## NiTiS2 (P3m1, No. 156)
LDA results
magnetization M: 0.00 μ_B/atom

## Ta(TeO3)2Cl (P-1, No. 2)
r2SCAN+rVV10 results
magnetization M: 0.00 μ_B/atom

## K3BeZn2Sb3 (P-62m, No. 189)
r²SCAN results
average volume per atom: 30.2 A^3/atom

## CsHSe (P4/nmm, No. 129)
HSE06 results
theoretical bandgap energy: 3.32 eV

## Sr3Ir4Ga4 (I-43m, No. 217)
PBEsol results
formation energy from the elements: -0.53 eV/atom

## SrCa2O2(O2) (I4/mmm)
r²SCAN results
magnetization M: 0.00 μ_B/atom

## RbNaO (P4/nmm)
r2SCAN+rVV10 results
theoretical Kane energy parameter of the lowest vertical band-to-band transition: 3.25 eV

## MgB2N2 (P63/mmc, No. 194)
r²SCAN results
formation energy from the elements: -0.71 eV/atom

## PrNi2Si2 (I4/mmm)
r²SCAN results
formation energy from the elements: -0.80 eV/atom

## TaB (tantalum monoboride) (Cmcm, No. 63)
r²SCAN results
solar-weighted absorptance of a planar surface: 42 %
localized surface plasmon resonance quality factor −ε_1/ε_2 at 450 nm: 0.00
spectral reflectance at 450 nm: 45 %
ΔR between polarizations at 450 nm: 7 points

## Sr4In2N (Cmmm, No. 65)
r²SCAN results
average volume per atom: 30.1 A^3/atom

## CsAuI2Br (I4/mmm, No. 139)
r2SCAN+rVV10, averaged at 300 K results
mean hole effective mass m_h*: 0.19 m_0

## CaRh6Si3B (P-6m2, No. 187)
linear response in PBEsol results
electron-phonon coupling constant λ: 0.30

## CsN3S3 (R3m, No. 160)
r²SCAN results
theoretical lowest direct bandgap: 2.38 eV

## RbHSO4 (rubidium hydrogen sulfate) (P1, No. 1)
HSE06 results
magnetization M: 0.00 μ_B/atom

## Ti2O3F (P4/mmm, No. 123), wavelength: 633, thickness: 10
PBEsol, for the best-conducting or the mean polarisation results
lowest plasmon energy ħω_p (highest-conductivity or averaged polarization): 2.04 eV